Within PET-OMAD-S+D3(BJ) (machine-learned potential), pyrochlore-type scandium disilicate (4 GPa) is found to have a min. optical phonon freq. at Γ (imag. as negative) of 84.72 cm⁻¹.
Ta2Ru3VN6 (space group P-6m2) was studied in HISS, where its theoretical band gap equals 0.0 eV.
Within DFT (PBEsol), HfBC (space group P63/mmc) is found to have a (ρλ)_ab of 7.495 10⁻¹⁶ Ω m², an out-of-plane (c-axis) ρλ product of 5.920 10⁻¹⁶ Ω m², a Poisson's ratio (Voigt–Reuss–Hill average) of 0.219, an isotropic aggregate V_P of 6.572 km/s, a polycrystalline shear wave velocity of 3.944 km/s and a Debye temperature Θ_D from the average sound velocity of 619.8 K.
magnesium oxide (space group F-43m) was studied in DFT (PBEsol), where its ΔE relative to P63/mmc equals 85.16 meV atom⁻¹.